Task: estimate the HSE06-D3(BJ)//r²SCAN+rVV10 result for the reaction O-H* + SiH3(NEt2) → O-SiH3* + HNEt2 (first ligand exchange) on α-cristobalite SiO2(101) with 4.9 single silanols per nm² (1.63 nm² cell) (remark: r2SCAN+rVV10 missed its lab check on barriers).
Answer: activation barrier (from the adsorbed state) 0.31 eV, transition-state energy (relative to the separated reactants) -0.53 eV, reverse barrier (from the adsorbed products) 0.88 eV and overall barrier (largest rise from any state to a later one, desorption included) 0.72 eV